DFT results

Crystal, Symmetry, Functional, Result
C13H21NO2, P-1, r2SCAN+rVV10, 2p orbital population per C atom (occupied states) 2.9; mean energy of the filled carbon 2p states measured from the valence band edge -4.21 eV; 1s orbital population per H atom (occupied states) 0.7; mean energy of the filled hydrogen 1s states measured from the valence band edge -5.01 eV; 2p orbital population per O atom (occupied states) 4.7; mean energy of the filled oxygen 2p states measured from the valence band edge -2.44 eV
LiPbRu2O8, C2/m, r²SCAN, 6s orbital population per Pb atom (occupied states) 1.8; occupied Pb 6s band centre relative to EF -6.65 eV; 6p orbital population per Pb atom (occupied states) 0.8; occupied Pb 6p band centre relative to EF -4.97 eV; 4d orbital population per Ru atom (occupied states) 5.3; occupied Ru 4d band centre relative to EF -6.32 eV
CsRhS2, R-3m, r²SCAN, 5p orbital population per Cs atom (occupied states) 5.9; mean energy of the filled cesium 5p states measured from the valence band edge -9.50 eV; 4d orbital population per Rh atom (occupied states) 7.9; mean energy of the filled rhodium 4d states measured from the valence band edge -2.35 eV; 3p orbital population per S atom (occupied states) 4.7; mean energy of the filled sulfur 3p states measured from the valence band edge -3.19 eV
V3ZnN, Cmcm, r²SCAN, 3d orbital population per V atom (occupied states) 3.9; occupied V 3d band centre relative to EF -2.01 eV; 3d orbital population per Zn atom (occupied states) 9.9; occupied Zn 3d band centre relative to EF -7.42 eV; 2p orbital population per N atom (occupied states) 4.1; occupied N 2p band centre relative to EF -6.27 eV
CuAl, Pmma, r²SCAN, 3d orbital population per Cu atom (occupied states) 9.7; occupied Cu 3d band centre relative to EF -4.40 eV; 3p orbital population per Al atom (occupied states) 2.6; occupied Al 3p band centre relative to EF -4.78 eV
Ag2O3, Fdd2, r²SCAN, 4d orbital population per Ag atom (occupied states) 9.1; mean energy of the filled silver 4d states measured from the valence band edge -3.93 eV; 2p orbital population per O atom (occupied states) 4.9; mean energy of the filled oxygen 2p states measured from the valence band edge -2.76 eV
LaAg2GaAl, P4/nmm, r²SCAN, 5d orbital population per La atom (occupied states) 2.1; occupied La 5d band centre relative to EF -1.98 eV; 4f orbital population per La atom (occupied states) 0.1; occupied La 4f band centre relative to EF -1.58 eV; 4d orbital population per Ag atom (occupied states) 9.7; occupied Ag 4d band centre relative to EF -5.37 eV
FeOTe, Pmma, r2SCAN+rVV10, 5p orbital population per Te atom (occupied states) 4.0; occupied Te 5p band centre relative to EF -3.54 eV
K2FeP2O7, P-42_1m, r2SCAN+U, 3p orbital population per K atom (occupied states) 6.0; mean energy of the filled potassium 3p states measured from the valence band edge -12.53 eV; 3d orbital population per Fe atom (occupied states) 6.2; mean energy of the filled iron 3d states measured from the valence band edge -3.29 eV; 3p orbital population per P atom (occupied states) 1.1; mean energy of the filled phosphorus 3p states measured from the valence band edge -6.56 eV
Sc4InGaO, Cmcm, r²SCAN, 4s orbital population per Ga atom (occupied states) 1.3; occupied Ga 4s band centre relative to EF -6.35 eV; 4p orbital population per Ga atom (occupied states) 2.8; occupied Ga 4p band centre relative to EF -1.73 eV; 2p orbital population per O atom (occupied states) 4.9; occupied O 2p band centre relative to EF -6.85 eV
C5H9N2O8Tm, C222_1, r2SCAN+rVV10, 2p orbital population per C atom (occupied states) 2.0; mean energy of the filled carbon 2p states measured from the valence band edge -5.56 eV; 2p orbital population per O atom (occupied states) 4.7; mean energy of the filled oxygen 2p states measured from the valence band edge -2.65 eV
BaSr3Pt, Pmn2_1, r2SCAN+rVV10, 5p orbital population per Ba atom (occupied states) 6.0; occupied Ba 5p band centre relative to EF -14.56 eV; 5d orbital population per Pt atom (occupied states) 9.6; occupied Pt 5d band centre relative to EF -3.14 eV
Co2RuZnN, P4/mmm, r²SCAN, 3d orbital population per Co atom (occupied states) 7.8; occupied Co 3d band centre relative to EF -2.27 eV; 4d orbital population per Ru atom (occupied states) 7.4; occupied Ru 4d band centre relative to EF -2.79 eV; 3d orbital population per Zn atom (occupied states) 10; occupied Zn 3d band centre relative to EF -7.21 eV
Pd12Ga3Sn, P4/mmm, r²SCAN, 4d orbital population per Pd atom (occupied states) 9.3; occupied Pd 4d band centre relative to EF -2.69 eV; 4s orbital population per Ga atom (occupied states) 1.2; occupied Ga 4s band centre relative to EF -6.43 eV; 4p orbital population per Ga atom (occupied states) 1.9; occupied Ga 4p band centre relative to EF -3.82 eV
C4H5N5O4, Pc, r2SCAN+rVV10, 2p orbital population per N atom (occupied states) 2.7; mean energy of the filled nitrogen 2p states measured from the valence band edge -6.53 eV
C18H28CuN6O10, P-1, r2SCAN+rVV10, 2p orbital population per N atom (occupied states) 3.3; mean energy of the filled nitrogen 2p states measured from the valence band edge -6.80 eV; 1s orbital population per H atom (occupied states) 0.6; mean energy of the filled hydrogen 1s states measured from the valence band edge -7.02 eV; 3d orbital population per Cu atom (occupied states) 9.3; mean energy of the filled copper 3d states measured from the valence band edge -2.16 eV